First-principles data

DFT (PBE) gives HfSi3C2Ge2 (P3m1, trigonal) (pressurized to 15 GPa) a theoretical band gap of 0.00 eV. GFN1-xTB (tight binding) predicts that the hafnium zirconium titanium sulfide HfZrTi2S8 (Cmm2, orthorhombic) (-1% (001) biaxial strain) (remark: doubtful: the gap is so narrow that the bands may be inverted) has an electron effective mass m* of 3.38 m_e. DFT (PBE) predicts that the lithium cobalt manganese oxide Li2CoMn3O8 (R-3m, rhombohedral) (+2% strain applied along the [11-20] axis) has a cell length a of 5.737 angstrom, a unit-cell parameter c of 14.08 angstrom, a mass per unit volume of 4.479 g/cm^3, a mean nearest-neighbour distance of 1.930 angstrom, a shortest center-to-vertex distance in the O coordination polyhedron of 1.920 angstrom and a maximum distance from O to its first-shell neighbors of 1.968 angstrom. DFT (PBEsol) gives GeC (P3m1, trigonal) (-4.5% (0001) biaxial strain) (remark: without LO-TO splitting) a maximum zone-center phonon frequency (no LO-TO splitting) of 820 cm⁻¹.